crystal & case & theory & remark & BE(W 4f7/2) relative to the Fermi edge with single-line experimental calibration [eV] & W 4f7/2 core-level shift with respect to the substrate line [eV] & W 4f7/2 BE shift from the substrate line (initial-state part only) [eV] & final-state contribution to the W 4f7/2 core-level shift relative to the substrate peak [eV] \\
\hline
pristine W(110) & surface W atom (bonded to H and 10 W, and to C of the adsorbate; level with the adsorbate-free surface's top heavy atom) beside intact adsorbed Hf(NEtMe)4, adsorbed at an areal density of 0.67/nm² & r2SCAN ΔSCF on r2SCAN+rVV10 geometries & its lab check passed, but had no case like this & 31.16 & -0.23 & -0.07 & -0.16 \\